First-principles data

crystal; symmetry; method; remark; result; lab value
Sn(100) on Ta₂O₅(100); -; r2SCAN+rVV10; -; separation between the metal and substrate slabs 2.57 angstrom; -
tetragonal TiAlN₂(001) [rock salt (100)] on a hexagonal YCuO₂(112̄2) substrate, lattice match 3; -; r2SCAN+rVV10; this method failed a lab check: work of separation; work of separation W_sep 1.68 J/m^2; -
Ni(001) on ThO₂(111); -; r2SCAN+rVV10; this method failed a lab check: a work of adhesion's change between two substrates; "work of separation W_sep 1.57 J/m^2; effective work of adhesion min(W_sep, 2γ_metal) 1.57 J/m^2; angle of contact 117 °"; Ni on ThO2: work of adhesion = 1.1 J/m² (1473 K, solid metal, equilibrium particle profile)
rutile RuO₂(101)/tetragonal MgF₂(101) stack, lattice match 2; -; r2SCAN+rVV10 with HSE06 band edges; this method failed a lab check: a barrier's change between two metals on one substrate; "electron barrier height 4.72 eV; hole barrier height 4.91 eV"; -
La₄SnSb₂; #122; r2SCAN; -; "shear modulus μ 27 GPa; tensile modulus 70 GPa"; -
C2/m As2Te3(100) on Fm-3m CaF2(111); -; r2SCAN+rVV10 with HSE06 band edges; -; "valence band offset Ev(film) − Ev(substrate) 4.78 eV; conduction band offset Ec(film) − Ec(substrate) -4.05 eV"; -
P21/c TaON(100) on P3221 SiO2(10-10); -; r2SCAN+rVV10; -; shortest nearest-neighbor distance across the interface 1.64 angstrom; -
Er2AlSi3; Pnma; r2SCAN; the crystal is unstable; −ΔE for reaction with Mg(s) 0.55 eV per Mg atom; -
half-Heusler TmNiSb(110)/cubic Rb₂O(100) junction; -; r2SCAN+rVV10 with HSE06 band edges; 4f levels left out; "valence band offset Ev(film) − Ev(substrate) 0.579 eV; conduction band offset Ec(film) − Ec(substrate) -1.78 eV"; -
Hf(0001) on LiYF₄(101); -; r2SCAN+rVV10 with HSE06 band edges; -; electron barrier height 3.16 eV; -
monolayer PtTe2 on PdTe2; -; r2SCAN+rVV10 with HSE06 band edges; this method failed a lab check: a barrier's change between two contacts, against spectra; "electron barrier height 0.661 eV; hole barrier height -0.00948 eV"; -
tetragonal V₃B₂(100) on a tetragonal ZnSnAs₂(100) substrate; -; r2SCAN+rVV10; this method failed a lab check: work of separation; work of separation W_sep 2.95 J/m^2; -
orthorhombic NbB(010) on a cubic TiC(100) substrate; -; r2SCAN+rVV10; -; "work of separation W_sep 3.74 J/m^2; shortest nearest-neighbor distance across the interface 1.69 angstrom; work function difference (film minus the substrate) -0.513 eV"; -
rhombohedral PdCoO₂(0001) on a ferroelectric orthorhombic HfO₂(210) substrate; -; r2SCAN+rVV10; -; "shortest nearest-neighbor distance across the interface 1.95 angstrom; potential step due to the interface dipole 0.196 eV"; -
pyrite-type PdSb₂(110) on a tetragonal Sn(100) substrate; -; r2SCAN+rVV10; -; "work of separation W_sep 1.41 J/m^2; shortest nearest-neighbor distance across the interface 2.68 angstrom; work function difference (film minus the substrate) 0.281 eV"; -
P42/nmc HfO2(100) on P42/mnm MgF2(100), fit 2; -; r2SCAN+rVV10; -; "work of separation W_sep 1.06 J/m^2; shortest nearest-neighbor distance across the interface 1.95 angstrom; potential step due to the interface dipole -1.34 eV"; -
MgS₀.₁₈₇₅Se₀.₈₁₂₅/InAs₀.₆₂₅P₀.₃₇₅, strained to InAs₀.₆₂₅P₀.₃₇₅ (110); -; HSE06 + SOC; this method failed a lab check: barrier for electrons; conduction band offset Ec(second layer) − Ec(first layer) -1.03 eV; -
La3Pb; Pm-3m; r2SCAN; the crystal is unstable; −ΔE for reaction with Mg(s) 0.55 eV per Mg atom; -
Fm-3m Co(110) on P21/c La2SiO5(100); -; r2SCAN+rVV10 with HSE06 band edges; this method failed a lab check: a barrier's change between two metals on one substrate; "electron barrier height 2.15 eV; hole barrier height 4.09 eV"; -
Ti6SiC4; Cmcm; r2SCAN+rVV10; -; "adhesion energy per unit area on Zn(0001) calculated with r2SCAN+rVV10 2.66 J/m^2; r2SCAN+rVV10 wetting ratio with Zn(0001) 2.236"; -
monoclinic ZrSe₃(001) on a rhombohedral LiTaO₃(112̄0) substrate; -; r2SCAN+rVV10; -; "work of separation W_sep 0.321 J/m^2; shortest nearest-neighbor distance across the interface 2.91 angstrom; potential step due to the interface dipole -0.881 eV"; -
In(001) contact to ML MoSe₂; -; r2SCAN+rVV10 with HSE06 band edges; this method failed a lab check: a barrier's change between two contacts, against spectra; "electron barrier height 0.540 eV; hole barrier height 1.26 eV"; -
cubic Ca(111) on a β-Lu₂Si₂O₇(110) substrate; -; r2SCAN+rVV10; -; "shortest nearest-neighbor distance across the interface 2.29 angstrom; potential step due to the interface dipole 0.569 eV"; -
trigonal SiO₂(101̄0)/cubic ZnSe(110) junction; -; r2SCAN+rVV10 with HSE06 band edges; -; "valence band offset Ev(film) − Ev(substrate) -3.06 eV; conduction band offset Ec(film) − Ec(substrate) 2.46 eV"; -
cubic SrPd₂(110)/cubic Rb₂Se(110) stack, lattice match 2; -; r2SCAN+rVV10 with HSE06 band edges; this method failed a lab check: a barrier's change between two metals on one substrate; "electron barrier height 0.183 eV; hole barrier height 2.45 eV"; -
P-4m2 AlGaAs2(100) [zincblende (110)] on R-3m BaTiF6(11-20); -; r2SCAN+rVV10; -; "work of separation W_sep 0.280 J/m^2; shortest nearest-neighbor distance across the interface 1.83 angstrom; potential step due to the interface dipole 0.620 eV"; -
BiAlO3/SrTiO3 on NdGaO3(001); -; a dielectric-dependent hybrid + SOC; -; "valence band offset Ev(first layer) − Ev(second layer) 0.273 eV; calculated Eg(first layer) 2.88 eV; calculated Eg(second layer) 3.52 eV"; -
GaAs₀.₉₃₇₅Sb₀.₀₆₂₅/Ge, strained to GaAs₀.₈₇₅Sb₀.₁₂₅ (110); -; HSE06 + SOC; -; "valence band offset Ev(first layer) − Ev(second layer) -0.511 eV; calculated Eg(first layer) 1.02 eV; calculated Eg(second layer) 0.526 eV"; -
Fm-3m Al(111) on P-3m1 MgAl2C2(0001); -; r2SCAN+rVV10; -; "shortest nearest-neighbor distance across the interface 2.13 angstrom; potential step due to the interface dipole 0.537 eV"; -
CsCl-type TmTl(110) on a trigonal HfS₂(0001) substrate; -; r2SCAN+rVV10; this method failed a lab check: work of separation; work of separation W_sep 1.20 J/m^2; -
bcc Ta(110) on a hexagonal La(0001) substrate; -; r2SCAN+rVV10; -; "work of separation W_sep 2.85 J/m^2; shortest nearest-neighbor distance across the interface 3.00 angstrom; work function difference (film minus the substrate) 1.60 eV"; -
I4/mcm Mo5Si3(110) on Fm-3m Ar(100); -; r2SCAN+rVV10; this method failed a lab check: work of separation; work of separation W_sep 0.190 J/m^2; -